Calculated properties

DFT (r2SCAN) run on Ca3WO6 (P21/c) finished: depth of the self-trapped hole's level = 2.24 eV, hole self-trapping energy = 0.90 eV, depth of the level of a hole self-trapped on O = 2.24 eV
hybrid DFT (HSE06) run on AuNa2As (Cmcm, orthorhombic) finished: calculated least direct gap = 0.82 eV, calculated band gap with spin-orbit coupling = 0.61 eV